First-principles data

Within r2SCAN, Ti$_2$Cu$_2$GeSi (space group Pmn2$_1$) is found to have a ρ$_{calc}$ of 6.40 g/cm³, an energy relative to the most stable decomposition products of 11 meV per atom, a cohesive energy per atom of 4.80 eV atom⁻¹ and a DOS at E$_F$ of 0.57 per eV per atom.
Rb$_2$PdTeO$_5$ (space group Cmcm) was studied in r2SCAN, where its ρ$_{calc}$ equals 5.73 g/cm³, its energy relative to the most stable decomposition products equals 1 meV per atom and its cohesive energy per atom equals 3.76 eV atom⁻¹.
Within r2SCAN, Na$_4$Mg$_3$CdH$_{12}$ (space group P2$_1$/c) is found to have a ρ$_{calc}$ of 2.13 g/cm³, an energy relative to the most stable decomposition products of 31 meV per atom and a cohesive energy per atom of 2.15 eV atom⁻¹.
Within r2SCAN, orthorhombic barium iodide (space group Pnma) is found to have a ρ$_{calc}$ of 5.01 g/cm³ and a cohesive energy per atom of 3.61 eV atom⁻¹. Experimentally, BaI2 (Pnma) has a density of 5.15 g/cm³ (orthorhombic, 298 K) and a cohesive energy of 3.55 eV per atom (heats of formation).
Within r2SCAN, Ba$_3$Ag$_2$O$_5$ (space group Immm) is found to have a ρ$_{calc}$ of 6.68 g/cm³, an energy relative to the most stable decomposition products of 5 meV per atom, a cohesive energy per atom of 4.47 eV atom⁻¹ and a DOS at E$_F$ of 0.18 per eV per atom.
ZnGa7Al7PbAs16 (space group C2) was studied in HSE06, where its ρ$_{calc}$ equals 4.77 g/cm³ and its energy relative to the most stable decomposition products equals 23 meV per atom.
Within r2SCAN+rVV10, Be$_5$Sb$_2$Te$_4$ (space group I$\bar{4}$m2) is found to have a ρ$_{calc}$ of 5.17 g/cm³, an energy relative to the most stable decomposition products of 17 meV per atom and a cohesive energy per atom of 3.50 eV atom⁻¹.
Within r2SCAN, LiTi$_3$O$_4$ (space group P$\bar{3}$1m) is found to have a ρ$_{calc}$ of 4.30 g/cm³, an energy relative to the most stable decomposition products of 115 meV per atom, a cohesive energy per atom of 6.10 eV atom⁻¹ and a DOS at E$_F$ of 0.29 per eV per atom.
Zn$_2$Ge$_3$O$_8$ (space group P4$_3$32) was studied in r2SCAN, where its ρ$_{calc}$ equals 5.71 g/cm³, its energy relative to the most stable decomposition products equals 5 meV per atom and its cohesive energy per atom equals 4.65 eV atom⁻¹. Measurements on it find a density of 5.72 g/cm³ (ordered spinel, X-ray density).
Cs$_2$Pb$_2$Se$_3$ (space group P2$_1$3) was studied in r2SCAN+rVV10, where its ρ$_{calc}$ equals 5.97 g/cm³ and its cohesive energy per atom equals 3.28 eV atom⁻¹.
Within r2SCAN, MgNiIr$_5$CdB$_2$ (space group P2/m) is found to have a ρ$_{calc}$ of 14.99 g/cm³, an energy relative to the most stable decomposition products of 29 meV per atom, a cohesive energy per atom of 5.81 eV atom⁻¹ and a DOS at E$_F$ of 0.40 per eV per atom.
Within r2SCAN+rVV10, Ti$_6$WO$_{15}$ (space group P2$_1$/m) is found to have a ρ$_{calc}$ of 4.68 g/cm³, an energy relative to the most stable decomposition products of 28 meV per atom and a cohesive energy per atom of 6.83 eV atom⁻¹.
Lu$_2$C (space group P4$_2$/mnm) was studied in r2SCAN+D4, where its ρ$_{calc}$ equals 10.23 g/cm³, its energy relative to the most stable decomposition products equals 107 meV per atom and its DOS at E$_F$ equals 0.36 per eV per atom.
Within r2SCAN+rVV10, NaBa$_5$As$_2$O (space group I4/mcm) is found to have a ρ$_{calc}$ of 4.29 g/cm³, an energy relative to the most stable decomposition products of 82 meV per atom, a cohesive energy per atom of 3.69 eV atom⁻¹ and a DOS at E$_F$ of 0.41 per eV per atom.
Co$_4$IrPt$_4$ (space group C2/m) was studied in r2SCAN, where its ρ$_{calc}$ equals 16.46 g/cm³, its energy relative to the most stable decomposition products equals 84 meV per atom, its cohesive energy per atom equals 5.46 eV atom⁻¹ and its DOS at E$_F$ equals 0.77 per eV per atom.
Ba$_{32}$OTe$_{31}$ (space group R3m) was studied in r2SCAN+rVV10, where its ρ$_{calc}$ equals 5.05 g/cm³, its energy relative to the most stable decomposition products equals 25 meV per atom and its cohesive energy per atom equals 4.48 eV atom⁻¹.
Within r2SCAN+U+rVV10, Co$_3$Mn$_4$O$_{14}$ (space group P4$_2$/mnm) is found to have a ρ$_{calc}$ of 5.53 g/cm³, an energy relative to the most stable decomposition products of 77 meV per atom and a DOS at E$_F$ of 0.02 per eV per atom.
Mg$_4$Cd$_{10}$SnTe$_{16}$ (space group Cm) was studied in r2SCAN+rVV10, where its ρ$_{calc}$ equals 5.26 g/cm³, its energy relative to the most stable decomposition products equals 33 meV per atom and its cohesive energy per atom equals 2.65 eV atom⁻¹.
Within HSEsol, KCd$_{26}$Se$_{26}$I (space group F$\bar{4}$3m) is found to have a ρ$_{calc}$ of 5.51 g/cm³ and an energy relative to the most stable decomposition products of 46 meV per atom.
Al$_2$CTe (space group I$\bar{4}$2d) was studied in r2SCAN+rVV10, where its ρ$_{calc}$ equals 4.33 g/cm³ and its cohesive energy per atom equals 4.69 eV atom⁻¹.
CaBr2 (space group Pa-3) was studied in r2SCAN+rVV10, where its ρ$_{calc}$ equals 3.67 g/cm³, its energy relative to the most stable decomposition products equals 25 meV per atom and its cohesive energy per atom equals 3.99 eV atom⁻¹. Measurements on CaBr2 (Pnnm) find a cohesive energy of 263.8 kcal/mol (298 K). Measurements on CaBr2 (orthorhombic, Pnnm) find a density of 3.353 g/cm³ (298 K).
cubic hafnium(IV) nitride (space group I$\bar{4}$3d) was studied in r2SCAN, where its ρ$_{calc}$ equals 13.09 g/cm³, its energy relative to the most stable decomposition products equals 79 meV per atom and its cohesive energy per atom equals 7.30 eV atom⁻¹. In experiments on Hf3N4 (I-43d), the density is 13.06 g/cm³ (cubic (c-Hf3N4)).
CaGeAs (space group P2$_1$/m) was studied in r2SCAN+rVV10, where its ρ$_{calc}$ equals 4.27 g/cm³, its cohesive energy per atom equals 3.87 eV atom⁻¹ and its DOS at E$_F$ equals 0.29 per eV per atom.
Be$_2$SnSiAs$_4$ (space group Pc) was studied in r2SCAN+rVV10, where its ρ$_{calc}$ equals 4.74 g/cm³, its energy relative to the most stable decomposition products equals 19 meV per atom and its cohesive energy per atom equals 3.79 eV atom⁻¹.